DFT results

bond-breaking step that turns adsorbed AlH2F into adsorbed AlHF plus hydrogen adatom on Al/Co-terminated CoAl(110) | rev-vdW-DF2 | breaking Al-H bond distance at the TS: 2.20 Å | abs(ν_imag) at the TS, rigid slab: 303 cm-1 | net Bader charge on the adsorbate in the activated complex: 0.37 e | ZPE(TS) − ZPE(reactant state): -0.03 eV